Calculated properties

| crystal | space group | case | theory | remark | result |
|---|---|---|---|---|---|
| Ca2Cd3O6Sr | C2/m, no. 12 | - | r2SCAN | - | formation energy -2.2 eV/atom |
| BiS3Sb2Sc6 | C2/m, no. 12 | - | r2SCAN | - | mean distance from Bi to its 6 nearest neighbours 2.940 Å; mean distance from Sb to its 6 nearest neighbours 2.902 Å |
| GeSn7 | I-42m, no. 121 | - | HISS | - | calculated band gap 0.0 eV |
| AgAl5Ti | P4/mmm, no. 123 | - | HSE06 | doubtful: it includes the strain energy of another functional's geometry | formation energy -0.1 eV/atom |
| BKLi2N2 | I4/mmm, no. 139 | - | PET-OMAD-S+D3(BJ) (machine-learned potential) | - | elastic constant C44 24.51 GPa; Poisson's ratio (Hill average) 0.290; longitudinal speed of sound in a polycrystal 7.038 km/s; transverse speed of sound in a polycrystal 3.829 km/s; elastic Debye temperature 572.1 K |
| Bi2In5SbSnTe | P1, no. 1 | - | HSE06 | - | formation energy -0.2 eV/atom |
| AsBa2I | R-3m, no. 166 | - | WC | doubtful: it includes the strain energy of another functional's geometry | formation energy -1.6 eV/atom |
| Zn2Al2Se5 | P-3m1 | - | HSE06+D3 | without LO-TO splitting | highest zone-center phonon 478 cm-1 |
| FRb3Se | Pm-3m, no. 221 | - | PBEsol | - | volume 30 Å³/atom |
| Ag3CuTi2 | P-6m2, no. 187 | - | PET-OMAD-S (machine-learned potential) | - | bulk modulus 132 GPa |
| Cd2Hg2Se5Zn | R3m, no. 160 | - | r2SCAN+D3(BJ)-ATM+SOC | doubtful: the gap is so narrow that the bands may be crossed or inverted | calculated smallest direct gap 0.062 eV |
| MnPbSeTe | P4mm, no. 99 | - | HISS | not the ground state | largest spin moment on one atom 4.641 μB |
| LaPtZn2 | R3m | - | PBEsol | - | resistivity at 300 K 39 μΩ cm |
| Pb3Se2Sn3Te4 | C2/m, no. 12 | - | PBEsol | - | bulk modulus 47 GPa |
| H4LiNS4W | I-4, no. 82 | - | rVV10 | - | volume 17 Å³/atom |
| SrAg2Te2 | P-3m1 | - | PBEsol | - | volume 28 Å³/atom |
| Cl6KMnSc | P312, no. 149 | - | r2SCAN+rVV10 | - | largest spin moment on one atom 4.558 μB |
| F6NiRh | R-3, no. 148 | -2.4% (0001) biaxial strain | PBEsol | - | volume 11 Å³/atom |
| NScSnTi | P-3m1, no. 164 | - | r2SCAN+SOC | - | volume 16 Å³/atom |
| Ni5Sc | F-43m, no. 216 | +1.6% (111) biaxial strain | MVS | - | calculated band gap 0.0 eV |
| GeRh4SiTi2 | Cmmm, no. 65 | ε_biax = +1.5% in the (001) plane, all other strains zero | HISS | - | density of states within about 0.2 eV of the Fermi level 0.097 states/eV per atom; energy relative to the unstrained cell 11.50 meV/atom; mean in-plane stress, positive in tension 8.771 GPa |
| AsAuBa2 | R-3m, no. 166 | - | PBEsol | without LO-TO splitting | highest zone-center phonon 122 cm-1 |
| GeSi3TiW | P4/mmm, no. 123 | - | vdW-DF-cx | - | volume 14 Å³/atom |
| AgCdCuSnTe4 | I-4, no. 82 | in the AgCuZnSnTe4 lattice | MACE-MPA-0 (machine-learned potential) | - | lowest optical phonon at the zone centre (negative if imaginary) 29.47 cm⁻¹ |